{"formula": "Mg₄ZnS₅", "sg": "R3̄m", "xc": "DFT (r2SCAN)", "theoretical energy gap [eV]": 2.4}
{"formula": "BaPtBiO₆", "sg": "P312", "xc": "hybrid DFT (HSE06)", "theoretical energy gap [eV]": 0.0}
{"formula": "cubic GaAs", "case": "+4.5% shear strain between [001] and [110]", "xc": "N12-SX", "theoretical energy gap [eV]": 1.2, "experimental value": "unstrained GaAs (cubic, F-43m): band gap = 1.42 eV (direct)"}
{"formula": "CrGe2", "sg": "I4/mmm", "xc": "r2SCAN+SOC", "theoretical energy gap [eV]": 0.0}
{"formula": "Hg4TeS3", "sg": "P-43m", "xc": "DFT (LDA)", "theoretical energy gap [eV]": 0.0}
{"formula": "NbSnS2Se2", "sg": "P-3m1", "case": "+2.4% biaxial strain in the (0001) plane", "xc": "DFT (LDA)", "theoretical energy gap [eV]": 0.0}
{"formula": "Y₂Sc₃In₂N₇", "sg": "R3m", "case": "-4.5% biaxial strain in the (0001) plane, other dimensions held", "xc": "DFT-PBEsol", "theoretical energy gap [eV]": 0.3}
{"formula": "LiKPdH₂", "sg": "I4mm", "xc": "DFT (r2SCAN)", "theoretical energy gap [eV]": 0.0}
{"formula": "PtNiCuAl₃", "sg": "P4mm", "xc": "HSEsol", "theoretical energy gap [eV]": 0.0}
{"formula": "Al₂VAsO₈", "sg": "F4̄3m", "xc": "TASK", "theoretical energy gap [eV]": 4.0}
{"formula": "ZnS", "sg": "P3m1", "case": "+0.8% biaxial strain in the (0001) plane", "xc": "DFT (LDA)", "theoretical energy gap [eV]": 1.9, "experimental value": "unstrained ZnS (β, zincblende, F-43m): band gap = 3.84 eV"}
{"formula": "ferroelectric LiNbO3", "sg": "R3c", "case": "-0.5% biaxial strain in the (0001) plane", "xc": "hybrid DFT (HSE06)", "theoretical energy gap [eV]": 5.0, "experimental value": "unstrained LiNbO3 (trigonal, R3c): band gap = 4.0 eV"}
{"formula": "NiAgZn₅", "sg": "P4/mmm", "xc": "PBEsol+DMFT", "theoretical energy gap [eV]": 0.0}
{"formula": "SnGe", "sg": "P3̄m1", "case": "+1.6% biaxial strain in the (0001) plane, other dimensions held", "xc": "LDA (VWN)", "theoretical energy gap [eV]": 0.0}
{"formula": "rhombohedral Al₄C₃", "case": "-2.4% uniaxial strain along [11-20]", "xc": "hybrid DFT (HSE06)", "theoretical energy gap [eV]": 2.0, "experimental value": "unstrained Al4C3 (R-3m): band gap = 3.0 eV (approximate value)"}
{"formula": "δ-Sb₂Te", "case": "-1.6% uniaxial strain along [1-100]", "xc": "TM", "theoretical energy gap [eV]": 0.0}